Computed values

Crystal, Space group, System, Theory, Remark, Result, experiment
trigonal ZrSnPtS6, P3m1, +1.5% shear deformation between [1-100] and [0001], r²SCAN+D3(BJ), -, energy difference ΔE with respect to the unstrained lattice 0.175 meV per atom; τ_shear 0.171 GPa, -
orthorhombic Ga5Al3Sb4As4, Amm2, uniaxial strain ε = +3% along [100], r2SCAN, -, lowest zone-center optical phonon frequency (negative if imaginary) 53.80 cm-1, -
wurtzite GaP, -, "+1.5% (10-10) biaxial strain, out-of-plane dimension fixed", PBEsol, doubtful, static relative permittivity 12.7, "unstrained GaP (zincblende, F-43m): static permittivity 11.1 (298 K)"
trigonal Al2NP, P3m1, "(11-20) biaxial strain, ε = +1.6%", GAM, -, mean atomic volume 15.5 Å³/atom, -